{"compound": "potassium cerium dysprosium sulfide (K4Ce3DyS8)", "space_group": "R-3m, no. 166", "method": "r2SCAN+rVV10", "separation of the two highest valence bands in the VBM spin channel [eV]": 0.00, "absolute energy difference between the majority- and minority-spin VBMs [eV]": 2.05}
{"compound": "Sr18Ni13O42", "space_group": "P1", "method": "r2SCAN+U", "separation of the two highest valence bands in the VBM spin channel [eV]": 0.01, "absolute energy difference between the majority- and minority-spin VBMs [eV]": 0.01}
{"compound": "MnV4O12", "space_group": "P1", "method": "r2SCAN+U", "separation of the two highest valence bands in the VBM spin channel [eV]": 0.04}
{"compound": "iron orthoniobate", "space_group": "I-4m2, no. 119", "method": "r2SCAN+U", "separation of the two highest valence bands in the VBM spin channel [eV]": 0.35}
{"compound": "INPa", "space_group": "R-3m, no. 166", "method": "r2SCAN+rVV10", "separation of the two highest valence bands in the VBM spin channel [eV]": 2.12}
{"compound": "BaGdCuO2(BO3)", "space_group": "P4bm", "method": "r²SCAN", "separation of the two highest valence bands in the VBM spin channel [eV]": 0.98}
{"compound": "CrGdO6Te", "space_group": "P-31c, no. 163", "method": "r2SCAN+U", "separation of the two highest valence bands in the VBM spin channel [eV]": 0.00}
{"compound": "O8Se2TlV", "space_group": "C2/m, no. 12", "method": "r²SCAN", "separation of the two highest valence bands in the VBM spin channel [eV]": 0.14}
{"compound": "rubidium manganese oxide (Rb3MnO3)", "space_group": "P21/c, no. 14", "method": "r2SCAN+U", "separation of the two highest valence bands in the VBM spin channel [eV]": 0.00}
{"compound": "rubidium copper plutonium telluride (RbCuPuTe3)", "space_group": "Cmcm, no. 63", "method": "r2SCAN+rVV10", "separation of the two highest valence bands in the VBM spin channel [eV]": 0.00}
{"compound": "nickel platinum chloride (NiPtCl6)", "space_group": "P-31c, no. 163", "method": "r2SCAN+U+rVV10", "separation of the two highest valence bands in the VBM spin channel [eV]": 0.00}
{"compound": "strontium chromium oxide (Sr2CrO4)", "space_group": "P21/m, no. 11", "method": "r2SCAN+U", "separation of the two highest valence bands in the VBM spin channel [eV]": 0.31}
{"compound": "strontium zinc rhodium oxide (Sr2ZnRhO6)", "space_group": "Fm-3m, no. 225", "method": "r²SCAN", "separation of the two highest valence bands in the VBM spin channel [eV]": 0.13}
{"compound": "francium iron iodide (FrFeI3)", "space_group": "C2/c, no. 15", "method": "r2SCAN+U+rVV10", "separation of the two highest valence bands in the VBM spin channel [eV]": 0.00}
{"compound": "CuNa2O10Si4", "space_group": "P-1, no. 2", "method": "r²SCAN", "separation of the two highest valence bands in the VBM spin channel [eV]": 0.16}
{"compound": "Cu2FeGeTe4", "space_group": "I-42m, no. 121", "method": "r2SCAN+rVV10", "separation of the two highest valence bands in the VBM spin channel [eV]": 0.06}
{"compound": "BiFeO6PbTi", "space_group": "Imm2, no. 44", "method": "r2SCAN+U", "separation of the two highest valence bands in the VBM spin channel [eV]": 0.00}
{"compound": "holmium chromium sulfide (Ho2CrS4)", "space_group": "Pca21, no. 29", "method": "r²SCAN", "separation of the two highest valence bands in the VBM spin channel [eV]": 0.00}
{"compound": "RbK2MnH6", "space_group": "Fm-3m", "method": "r²SCAN", "separation of the two highest valence bands in the VBM spin channel [eV]": 1.37}
{"compound": "lithium iridium oxide (Li4IrO5)", "space_group": "P-1, no. 2", "method": "r²SCAN", "separation of the two highest valence bands in the VBM spin channel [eV]": 0.00}
{"compound": "cesium nickel gallium fluoride (CsNiGaF6)", "space_group": "P312, no. 149", "method": "r2SCAN+U", "separation of the two highest valence bands in the VBM spin channel [eV]": 0.00, "absolute energy difference between the majority- and minority-spin VBMs [eV]": 0.14}
{"compound": "iron(III) titanate", "space_group": "Cmc21, no. 36", "method": "r2SCAN+U", "separation of the two highest valence bands in the VBM spin channel [eV]": 0.00}
{"compound": "silver nickel indium fluoride (AgNiInF6)", "space_group": "P-31c, no. 163", "method": "r2SCAN+U", "separation of the two highest valence bands in the VBM spin channel [eV]": 0.00}
{"compound": "copper chromium titanium sulfide (CuCrTiS4)", "space_group": "Pnma, no. 62", "method": "r²SCAN", "separation of the two highest valence bands in the VBM spin channel [eV]": 0.05}